Simulation summary

[PBEsol] Cu2STe (space group P-4m2, no. 115), +0.8% equibiaxial strain in (100): mean atomic volume = 20.2 Å³/atom